{"formula": "Zr₃TiTe₈", "sg": "#12", "case": "neutral Fᵢ center, 24-atom host supercell", "xc": "r²SCAN+SOC", "density of electronic states g(E) within roughly 0.4 eV on either side of the Fermi level [states/eV per atom]": 0.286}